DFT results

r²SCAN+D3(BJ) gives SnBr$_2$I$_2$ (C2/c, No. 15) (external pressure of 0.5 GPa) a calculated minimum vertical band gap of 2.390 eV.
HSE06 hybrid DFT gives ZrP (P6$_3$/mmc, No. 194) a calculated band gap of 0.00 eV.
DFT (PBEsol) predicts that LiCuAg$_2$Cl$_4$ (Fmm2, No. 42) has a V/N of 22.1 A^3/atom.
PBEsol+D3 predicts that LaRbS2 (R-3m) has an effective mass of electrons of 0.60 m_0.
rVV10 predicts that Cs3Ag2Cl3IBr (I-4m2) has a calculated band gap of 1.44 eV.
DFT (PBEsol) gives Mn2Mo (C2/m) a bulk elastic modulus of 251 GPa.
HLE16 gives ordered PbHgSe$_{0.5}$Te$_{1.5}$ (Cm, No. 8) a hole effective mass (harmonic mean over directions) of 0.901 m_0.
HSE06 hybrid DFT predicts that Zr6MnSn2 (P-62m) (at 2 GPa) has an average DOS within approximately ±0.2 eV of the Fermi level of 0.819 states/eV per atom.
r²SCANh predicts that ordered CuSbSe$_{0.75}$S$_{0.25}$Te (Pm, No. 6) ((001) in-plane biaxial strain of -1%) has a calculated minimum vertical band gap of 1.059 eV.
PET-OMat-S (machine-learned potential) predicts that Cu2ZnGeSe4 (Pmn21) (remark: without LO-TO splitting) has a highest phonon wavenumber at q = 0 (without LO–TO splitting) of 255 cm-1.
rVV10 predicts that C$_4$Cl$_3$CoO$_4$Ge (R3, No. 146) (keeping the C$_4$Cl$_3$CoO$_4$Si lattice) has a single-crystal elastic constant C33 of 33.51 GPa, a single-crystal elastic constant C44 of 5.59 GPa and a ν$_H$ of 0.330.
PET-MAD-S 1.6+D3(BJ) (machine-learned potential) predicts that In$_4$GaAlAs$_6$ (Cm, No. 8) has a formation energy from the elements of -0.40 eV/atom.